formula; case; method; remark; result
H interstitial in amorphous In-Ga-Zn-O (In:Ga:Zn = 1:1:4); averaged over O sites coordinated by 4 Zn; r2SCAN meta-GGA; "a learned potential made the glass; not checked against measurements"; E − ⟨E⟩ over O sites at q = +1 -0.06 eV
H interstitial in low-density amorphous InGaZnO4 (5.24 g/cm³); averaged over O sites coordinated by 4 In; r2SCAN meta-GGA; "a learned potential made the glass; not checked against measurements"; E − ⟨E⟩ over O sites at q = +1 0.19 eV
oxygen vacancy in amorphous indium–gallium–zinc oxide (In:Ga:Zn atomic ratio 4:1:1); averaged over O sites with 2 In + 2 Zn neighbours; r2SCAN meta-GGA; "a learned potential made the glass; not checked against measurements"; E − ⟨E⟩ over O sites at q = +2 -0.08 eV
interstitial H in amorphous In-Zn oxide (In:Zn = 5:1); mean over O sites bonded to 3 In; r2SCAN meta-GGA; "a learned potential made the glass; not checked against measurements"; E − ⟨E⟩ over O sites at q = +1 -0.23 eV
oxygen vacancy in amorphous indium–gallium–zinc oxide (In:Ga:Zn atomic ratio 4:2:3); averaged over O sites with 2 In + 1 Ga neighbours; r2SCAN meta-GGA; "a learned potential made the glass; not checked against measurements"; E − ⟨E⟩ over O sites at q = +2 0.04 eV
interstitial H in amorphous In-Ga-Zn oxide (In:Ga:Zn = 2:2:1); mean over O sites bonded to 1 In + 2 Ga + 1 Zn; r2SCAN meta-GGA; "a learned potential made the glass; not checked against measurements"; E − ⟨E⟩ over O sites at q = +1 0.22 eV
H interstitial in amorphous In-Ga-Zn-O (In:Ga:Zn = 3:2:1); averaged over O sites with 2 In + 1 Zn neighbours; r2SCAN meta-GGA; "a learned potential made the glass; not checked against measurements"; E − ⟨E⟩ over O sites at q = +1 -0.28 eV
missing oxygen atom in amorphous In-Zn oxide with an In-to-Zn atomic ratio of 1:2; averaged over O sites coordinated by 4 In; r2SCAN meta-GGA; "a learned potential made the glass; not checked against measurements"; E − ⟨E⟩ over O sites at q = +2 0.12 eV
H interstitial in amorphous In-Ga-Zn-O (In:Ga:Zn = 2:1:3); O site avg., first neighbours = 2 In + 1 Ga + 1 Zn; r2SCAN meta-GGA; "a learned potential made the glass; not checked against measurements"; E − ⟨E⟩ over O sites at q = +1 0.15 eV
oxygen vacancy in amorphous indium–gallium–zinc oxide (In:Ga:Zn atomic ratio 2:1:2); averaged over O sites with 2 In + 1 Ga neighbours; r2SCAN meta-GGA; "a learned potential made the glass; not checked against measurements"; E − ⟨E⟩ over O sites at q = +2 0.02 eV
H interstitial in amorphous In-Ga-Zn-O (In:Ga:Zn = 1:3:6); O site avg., first neighbours = 1 In + 1 Ga + 2 Zn; r2SCAN meta-GGA; "a learned potential made the glass; not checked against measurements"; E − ⟨E⟩ over O sites at q = +1 0.12 eV
H interstitial in amorphous In-Ga-Zn-O (In:Ga:Zn = 2:1:1); O site avg., first neighbours = 1 In + 2 Ga + 1 Zn; r2SCAN meta-GGA; "a learned potential made the glass; not checked against measurements"; E − ⟨E⟩ over O sites at q = +1 0.30 eV